First-principles data

compound, symmetry, system, functional, remark, result
Ag1 Au1 Pd1 Sn1, P3m1, -, HSE03, -, calculated bandgap energy 0.00 eV
In1 Nb6 S8, P3, "neutral vacancy on the S sublattice (V_S) (site 2 of 4), 30-atom host supercell, chemical potentials taken from the elemental phases", HSE06, doubtful: it includes the strain energy of another functional's geometry, E_form 3.46 eV